DFT results

r2SCAN, without spin-orbit coupling, over all directions predicts that Mg(OH)F in Pnma has an electron effective mass of 0.49 m_e.

r2SCAN+rVV10, without spin-orbit coupling, over all directions predicts that Sn3WO6 in C2/c has an electron effective mass of 1.55 m_e.

HSE06 with spin-orbit coupling where it matters, over all directions predicts that BiSb3F20 in C2, No. 5 has an electron effective mass of 2.73 m_e.

HSE06 with spin-orbit coupling where it matters, over all directions gives AgAlSnSe4 in I-4 an electron effective mass of 0.22 m_e.

HSE06 with spin-orbit coupling where it matters, over all directions predicts that LaCuOTe (lanthanum copper oxytelluride) in P4/nmm, No. 129 has an electron effective mass of 0.40 m_e.

r2SCAN+rVV10, without spin-orbit coupling, over all directions predicts that KIn5S8 in Cm, No. 8 has an electron effective mass of 0.21 m_e.

r2SCAN, without spin-orbit coupling, over all directions gives orthorhombic perovskite calcium zirconate an electron effective mass of 1.00 m_e.

r2SCAN+rVV10, without spin-orbit coupling, over all directions predicts that Hg3BeSe4 in I-42m, No. 121 has an electron effective mass of 0.05 m_e.

HSE06 with spin-orbit coupling where it matters, over all directions predicts that SnF3 in Fm-3m, No. 225 has an electron effective mass of 0.52 m_e.

r2SCAN, without spin-orbit coupling, over all directions gives Lu2SiI2 in R-3m, No. 166 an electron effective mass of 0.33 m_e.

HSE06 with spin-orbit coupling where it matters, over all directions gives Zn2GaO2N in Cmc21 an electron effective mass of 0.24 m_e.

r2SCAN, without spin-orbit coupling, over all directions gives B-type lutetia an electron effective mass of 0.99 m_e.

HSE06 with spin-orbit coupling where it matters predicts that Sb2Se2S in R-3m (carriers: electrons) has an electron effective mass of 0.17 m_e.

HSE06 with spin-orbit coupling where it matters, over all directions gives Ga2GeSe in I-42d, No. 122 an electron effective mass of 0.07 m_e.

r2SCAN gives orthorhombic zirconium(IV) nitride an electron effective mass of 1.52 m_e.

HSE06 with spin-orbit coupling where it matters, over all directions gives AlSb (aluminum antimonide) (carriers: electrons) an electron effective mass of 0.35 m_e. When it is measured, the electron mass is 0.3 m_e (optical).

r2SCAN+rVV10, without spin-orbit coupling, over all directions predicts that ZnZrCl6 in P-31c, No. 163 has an electron effective mass of 3.78 m_e.

r2SCAN+rVV10, without spin-orbit coupling, over all directions predicts that γ-indium(III) selenide has an electron effective mass of 0.16 m_e. In experiments on In2Se3 (phase not stated), the electron mass is 0.24 m_e.

r2SCAN gives rutile-type ZrO2 in P42/mnm an electron effective mass of 0.99 m_e.

HSE06 with spin-orbit coupling where it matters, over all directions predicts that In3SbTe3 in Cm, No. 8 (carriers: electrons) has an electron effective mass of 0.11 m_e.

HSE06 with spin-orbit coupling where it matters, over all directions predicts that Ba2La2O5 in Pnma, No. 62 has an electron effective mass of 0.54 m_e.

r2SCAN+rVV10, without spin-orbit coupling, over all directions predicts that Cd4ZnSe5 in R3m, No. 160 has an electron effective mass of 0.11 m_e.

r2SCAN gives NbBO4 in I41/amd an electron effective mass of 4.74 m_e.

HSE06 with spin-orbit coupling where it matters, over all directions predicts that ZnBeO2 in Pna2_1, No. 33 has an electron effective mass of 0.41 m_e.

r2SCAN gives Zn4Te3Se in R3m an electron effective mass of 0.15 m_e.

r2SCAN, without spin-orbit coupling, over all directions predicts that wurtzite MgTe in P63mc has an electron effective mass of 0.20 m_e.

HSE06 with spin-orbit coupling where it matters, over all directions gives Ga4GeSb2Te in I-4, No. 82 (carriers: electrons) an electron effective mass of 0.07 m_e.

r2SCAN, without spin-orbit coupling, over all directions gives Mg5(PO4)3F in P6_3/m, No. 176 an electron effective mass of 0.47 m_e.

HSE06 with spin-orbit coupling where it matters, over all directions predicts that Cu2ZnSiSe2S2 in C2, No. 5 has an electron effective mass of 0.21 m_e.

HSE06 with spin-orbit coupling where it matters, over all directions predicts that Ag2HgGeSeS3 in Cm, No. 8 (carriers: electrons) has an electron effective mass of 0.16 m_e.

r2SCAN+rVV10, without spin-orbit coupling, over all directions gives KSnO2 in P2_1/c, No. 14 an electron effective mass of 0.86 m_e.

HSE06 with spin-orbit coupling where it matters, over all directions predicts that monoclinic Gd2MoO6 (remark: without spin-orbit coupling) has an electron effective mass of 10.57 m_e.